Calculations on K4Ba3PaO8 (space group C2/m, no. 12) with r2SCAN meta-GGA yield a mean electron mass of 1.90 m_e.
Calculations on Sr5As3F (space group I4/mcm) with r2SCAN+rVV10 yield a mean electron mass of 0.27 m_e.
With r2SCAN meta-GGA, we obtain for Tl2CrHf2S6 (space group C2/m, no. 12) a mean electron mass of 1.20 m_e.
With r2SCAN+U, we obtain for Li3Cr2(CO3)2(PO4)2 (space group P1, no. 1) a mean electron mass of 6.90 m_e.
Calculations on CuMnGaSe3 (space group Cm, no. 8) with r2SCAN meta-GGA yield a mean electron mass of 0.21 m_e.
With r2SCAN meta-GGA, we obtain for BaAg2SiSeS3 (space group P1, no. 1) a mean electron mass of 0.28 m_e.
With r2SCAN+rVV10, we obtain for CsRb3K2Sb2 (space group P3m1, no. 156) a mean electron mass of 0.19 m_e.
Calculations on KAu2AsS4 (space group I222, no. 23) with r2SCAN+rVV10 yield a mean electron mass of 1.20 m_e.
Calculations on KPbVCl6 (space group P312, no. 149) with r2SCAN+U+rVV10 yield a mean electron mass of 8.40 m_e.
With r2SCAN+rVV10, we obtain for BaAs (space group Immm, no. 71) a mean electron mass of 0.47 m_e.
With r2SCAN+rVV10, we obtain for NaPbBr2Cl (space group Cmcm) a mean electron mass of 0.60 m_e.
Calculations on KMoSbO5 (space group P2_1/c, no. 14) with r2SCAN meta-GGA yield a mean electron mass of 4.20 m_e.
Calculations on C7H4S3 (space group C2/c, no. 15) with r2SCAN+rVV10 yield a mean electron mass of 8.40 m_e.
Calculations on SrGa4Te7 (space group Pmn2_1, no. 31) with r2SCAN+rVV10 yield a mean electron mass of 0.46 m_e.
With r2SCAN meta-GGA, we obtain for NaAgC2 (space group P4/mmm, no. 123) a mean electron mass of 0.37 m_e.
Calculations on Nd2NF3 (space group C2/m, no. 12) with r2SCAN meta-GGA yield a mean electron mass of 2.40 m_e.
Calculations on KLiYF5 (space group P2_1/c, no. 14) with r2SCAN meta-GGA yield a mean electron mass of 0.66 m_e.
Calculations on Ag5Br2F3 (space group C2/m, no. 12) with r2SCAN meta-GGA yield a mean electron mass of 0.29 m_e.
With r2SCAN meta-GGA, we obtain for RbNaPbO3 (space group C2/c, no. 15) a mean electron mass of 0.44 m_e.
Calculations on NaMgMn2O4 (space group P-1, no. 2) with r2SCAN+U yield a mean electron mass of 3.20 m_e.
Calculations on GdTeAt (space group Pmmn, no. 59) with r2SCAN+rVV10 yield a mean electron mass of 1.60 m_e.
With r2SCAN meta-GGA, we obtain for CsLiN2H4S2O6 (space group P-1, no. 2) a mean electron mass of 0.54 m_e.
With r2SCAN+U, we obtain for Sc2Ti4O9 (space group Cc, no. 9) a mean electron mass of 6.20 m_e.
Calculations on La2LuSbO7 (space group Imma) with r2SCAN meta-GGA yield a mean electron mass of 0.53 m_e.